First-principles data

Lu4SO5 [C2] by DFT (r2SCAN) -> formation energy -3.49 eV/atom
Cu2O (dicopper oxide) [Pn-3m], (111) surface, 4.9 Å thick layer by DFT-LDA -> electron affinity 4.87 eV; vs observed: Cu2O (cuprite, Pn-3m): electron affinity 3.1 eV (300 K, approximate)
CoAgSn2 [Pmn21], (010) surface, 20.7 Å thick layer by WC (remark: doubtful: it includes the strain energy of another functional's geometry) -> surface energy 0.89 J/m2
Au3CuBi2In2Sn [P3m1] by DFT (PBE) -> density of states within about 0.4 eV of the Fermi level 0.401 states/eV per atom
GaN, sheet by vdW-DF-cx -> highest zone-centre vibration of the computed cell 802.5 cm⁻¹
HfZrC2 [R-3m], (10-10) surface, 4.7 Å thick layer by DFT (PBEsol) -> mean distance to the nearest neighbour 2.153 Å, distance between the film's outermost nuclei 3.471 Å, shortest distance between two atoms 2.134 Å
Fe4Co [R-3m] by DFT (PBE) (remark: doubtful) -> density of states within about 0.4 eV of the Fermi level 0.681 states/eV per atom
B2NP [R3m], (11-20) surface, 5.8 Å film by DFT-LDA -> ionization energy 5.58 eV
Ti2ZrCN2 [I4mm], P incorporated on the N sublattice (PN) (next to 2 Ti and 4 Zr), 1 in every 10 substituted by DFT-LDA -> density of states within about 0.4 eV of the Fermi level 0.344 states/eV per atom
Zr5AuSn3 [P63/mcm] by r2SCAN+rVV10+SOC -> formation energy -0.70 eV/atom
WReS3Te [P21/m] by r2SCAN+rVV10 -> density of states within about 0.4 eV of the Fermi level 0.358 states/eV per atom
IrPtO4 [Pmmm] by MACE-MPA-0 (machine-learned potential) -> highest zone-centre vibration of the computed cell 637.9 cm⁻¹